Computed values

formula, functional, remark, result
"one manganese atom on an unsupported 1T-TiS2 monolayer with two sulfur vacancies, one on each side, at the closest possible distance", rev-vdW-DF2 on r²SCAN+rVV10 geometries, not checked against measurements; the empty opening is metastable, barrier to pass through the sheet from where it lands 0.89 eV
"single Ag atom on Se-deficient freestanding monolayer 1H-MoSe2, one Se atom removed from the top surface", r²SCAN+rVV10, not checked against measurements, barrier to pass through the sheet from where it lands (from above) 4.81 eV; barrier to pass through the sheet from where it lands (from below) 3.11 eV
single V adatom on a free-standing h-BN monolayer containing a divacancy, r²SCAN+rVV10, not checked against measurements; leaving the opening costs more, barrier to pass through the sheet from where it lands 0.64 eV
one Zr atom on free-standing pristine monolayer 1T-TiS2, r²SCAN+rVV10, not checked against measurements, barrier to pass through the sheet from where it lands 1.69 eV
lone Mg adatom on suspended monolayer graphene with a Stone-Wales defect, HSE06+rVV10 on r²SCAN+rVV10 geometries, not checked against measurements, barrier to pass through the sheet from where it lands 5.40 eV
one Na atom on free-standing graphene with a divacancy rebuilt as three pentagons and three heptagons, rev-vdW-DF2 on r²SCAN+rVV10 geometries, not checked against measurements, barrier to pass through the sheet from where it lands 9.07 eV
one Rh atom on free-standing pristine monolayer 1H-MoSe2, rev-vdW-DF2 on r²SCAN+rVV10 geometries, not checked against measurements, barrier to pass through the sheet from where it lands 1.91 eV
single Au atom on freestanding 1T-HfS2 monolayer with one S vacancy in the top S layer, HSE06+rVV10 on r²SCAN+rVV10 geometries, not checked against measurements, barrier to pass through the sheet from where it lands (from above) 4.02 eV; barrier to pass through the sheet from where it lands (from below) 1.00 eV
one Y atom on free-standing monolayer 1H-MoS2 with two neighbouring S vacancies in the upper face, rev-vdW-DF2 on r²SCAN+rVV10 geometries, not checked against measurements; the top is a crossing of two electronic states, barrier to pass through the sheet from where it lands (from above) 4.91 eV; barrier to pass through the sheet from where it lands (from below) 3.08 eV
isolated Hf atom on substrate-free 1H-MoS2 single layer with a same-side S vacancy pair on nearest-neighbour sites of the upper face, rev-vdW-DF2 on r²SCAN+rVV10 geometries, "not checked against measurements; from below, a trap on the path costs more to leave; leaving the opening costs more", barrier to pass through the sheet from where it lands (from above) 3.87 eV; barrier to pass through the sheet from where it lands (from below) 1.10 eV
isolated Ti atom on a suspended pristine 1H-NbS2 monolayer, RPBE on rev-vdW-DF2 geometries, not checked against measurements, barrier to pass through the sheet from where it lands 3.23 eV
single Mo atom on unsupported 1H-phase TaS2 monolayer with one substitutional O at an upper-face S site, RPBE on rev-vdW-DF2 geometries, "not checked against measurements; from below, a trap on the path costs more to leave", barrier to pass through the sheet from where it lands (from above) 2.36 eV; barrier to pass through the sheet from where it lands (from below) 2.25 eV
one aluminum atom on a free-standing graphene sheet with a double-vacancy defect, r²SCAN+rVV10, not checked against measurements; a trap on the path costs more to leave; leaving the opening costs more, barrier to pass through the sheet from where it lands 0.27 eV
one copper atom on free-standing graphene with a six-atom hole (one ring) whose 6 rim atoms are replaced by oxygen, rev-vdW-DF2 on r²SCAN+rVV10 geometries, not checked against measurements, barrier to pass through the sheet from where it lands 0.36 eV
single Ti atom on unsupported 1H-phase WS2 monolayer with one substitutional O at an upper-face S site, HSE06+rVV10 on r²SCAN+rVV10 geometries, not checked against measurements; assumes that the spin changes freely, barrier to pass through the sheet from where it lands (from above) 3.29 eV; barrier to pass through the sheet from where it lands (from below) 2.23 eV
"free-standing monolayer 1H-MoS2 at 2% biaxial tension with two S vacancies, one in each face and as close as possible, plus one adsorbed Ru atom", RPBE on r²SCAN+rVV10 geometries, not checked against measurements; assumes that the spin changes freely; leaving the opening costs more, barrier to pass through the sheet from where it lands 1.64 eV
one Fe atom on free-standing pristine graphene, HSE06+rVV10 on r²SCAN+rVV10 geometries, not checked against measurements; assumes that the spin changes freely, barrier to pass through the sheet from where it lands 8.39 eV
single Au atom on freestanding 1H-phase MoSe2 monolayer with both Se atoms removed from each of two neighbouring columns, rev-vdW-DF2 on r²SCAN+rVV10 geometries, not checked against measurements, barrier to pass through the sheet from where it lands 2.07 eV
one Se atom on free-standing monovacancy (V_C) graphene, HSE06-D3(BJ) on r²SCAN+rVV10 geometries, "r2SCAN+rVV10 missed the one such barrier measured; only between two bound sites, not for getting free; partly strain, at r2SCAN+rVV10's lattice constant", barrier to pass through the sheet from where it lands 4.01 eV
one Co adatom on unsupported graphene with a double vacancy whose 4 dangling bonds are each capped by one H, rev-vdW-DF2 on r²SCAN+rVV10 geometries, not checked against measurements; a trap on the path costs more to leave; assumes that the spin changes freely, barrier to pass through the sheet from where it lands 0.28 eV
one Cs atom on free-standing monolayer 1H-WSe2 with one W vacancy, RPBE on r²SCAN+rVV10 geometries, not checked against measurements, barrier to pass through the sheet from where it lands (from above) 5.42 eV; barrier to pass through the sheet from where it lands (from below) 5.42 eV
single Zr atom on freestanding 1T-SnS2 monolayer with one S vacancy in the top S layer, r²SCAN+rVV10, "not checked against measurements; may not be converged; a trap on the path costs more to leave; from below, a trap on the path costs more to leave; the highest hop lies on one face, not in the crossing", barrier to pass through the sheet from where it lands (from above) 0.59 eV; barrier to pass through the sheet from where it lands (from below) 1.36 eV
"Li single atom + V_S(top) + V_S(bottom), same column, in free-standing 1H-WS2 monolayer", r²SCAN+rVV10, not checked against measurements; the path crosses beside the opening, barrier to pass through the sheet from where it lands 5.10 eV
single Pd atom on suspended 1H-MoS2 monolayer with a 21.8° 5-7 tilt grain boundary having Mo-Mo bonds, rev-vdW-DF2 on r²SCAN+rVV10 geometries, not checked against measurements, barrier to pass through the sheet from where it lands 2.09 eV